## [Pt(OH)4]2− in water, square-planar geometry, singlet state
B3LYP-D4/C-PCM with 12 explicit outer waters results
Pt–O(H) bond length (avg.): 2.048 Å
average hydrogen-bond number ⟨N_HB⟩ (donor: solute, acceptor: outer waters): 3.7
average hydrogen-bond number ⟨N_HB⟩ (donor: outer waters, acceptor: solute): 8